Simulation summary

BaCu2Te2 in Pnma, #62 (light: sun, lifetime: 1, gap: G0W0, bands: semilocal) was studied in a photovoltaic cell's simulation (drift-diffusion, with G0W0's gap and AMSET on r2SCAN's bands), where its η_cell under solar irradiation equals 6.15 %, its open-circuit voltage under solar illumination equals 0.32 V, its short-circuit photocurrent normalised to incident solar power equals 307 mA/W and its solar cell fill factor in sunlight equals 62 %.

Ca2PbSnTe4 in R-3m, #166 (light: sun, lifetime: 1, gap: HSE06, bands: semilocal) was studied in a photovoltaic cell's simulation (drift-diffusion, with HSE06's gap and AMSET on r2SCAN's bands), where its η_cell under solar irradiation equals 12.3 %, its open-circuit voltage under solar illumination equals 0.55 V, its short-circuit photocurrent normalised to incident solar power equals 312 mA/W and its solar cell fill factor in sunlight equals 72 %.